* LiCr5Se8 in Cm: DFT-r2SCAN net moment 1.07 μB per atom
* CrMnRh4Al2 in P4/mmm: DFT-r2SCAN mean Bader basin volume (Cr) 9.7 Å³, mean Bader basin volume (Mn) 10.0 Å³, mean Bader basin volume (Rh) 19.3 Å³, mean Bader basin volume (Al) 5.8 Å³
* Y6NiAs2 in P-62m: DFT-r2SCAN nearest neighbours (Y–Ni) 2.81 Å, nearest neighbours (Y–As) 3.08 Å
* (C6H10N2)Br2 in P-1: r2SCAN+rVV10 shifted to the HSE06 gap onset of direct absorption at 1 per μm 4.90 eV, calculated onset above band gap 0.17 eV, onset of direct absorption at 10 per μm 4.95 eV, direct absorption at 589 nm 0.00 per μm, efficiency of an ideal solar cell 0.5 μm thick by direct absorption 0.0 %
* CsAgZnS2 in Cmme: r2SCAN+rVV10 mean Bader basin volume (Cs) 36.1 Å³, mean Bader basin volume (Ag) 22.4 Å³, mean Bader basin volume (Zn) 12.7 Å³, mean Bader basin volume (S) 28.5 Å³
* Sc3GaC in Pm-3m: DFT-r2SCAN interband ε2 (0.5 eV) 24, interband ε2 (0.75 eV) 18, interband ε2 (1 eV) 15, interband ε2 (1.25 eV) 14, interband ε2 (1.5 eV) 15, interband ε2 (2 eV) 14
* CrCo2Ni9 in P4/mmm: DFT-r2SCAN magnetisation 1.15 T, spin polarisation at Fermi level -12 %
* Tl3ZrSb3S8 in R-3m: r2SCAN+rVV10 gap slope with pressure -17.0 meV/GPa, calculated gap slope with log volume 0.75 eV, calculated least direct gap slope with log volume 3.30 eV, hydrostatic bulk modulus 43.7 GPa
* La4Si2Sb in I-42d, Mössbauer signal from 121Sb nuclei: DFT-r2SCAN isomer shift against InSb (Sb) 1.15 mm/s, quadrupole coupling (Sb) -3.15 mm/s, field gradient Vzz (Sb) 7.18 ×10²¹ V/m², field gradient's asymmetry (Sb) 0.00
* Zr6MnSe2 in P-62m: DFT-r2SCAN energy of formation -0.69 eV per atom
* CrMn2Ir5 in Pbam: DFT-r2SCAN states at Fermi level with spin-orbit coupling 0.78 per eV per atom, cohesive energy with spin-orbit coupling 5.53 eV/atom
* trirutile ferrous tantalate: r2SCAN+U field gradient Vzz (Fe) 17.4 ×10²¹ V/m², field gradient's asymmetry (Fe) 0.29, field gradient Vzz (Ta) 7.27 ×10²¹ V/m², field gradient's asymmetry (Ta) 0.05, quadrupole coupling size (Ta) 557 MHz, highest NQR line (Ta) 119 MHz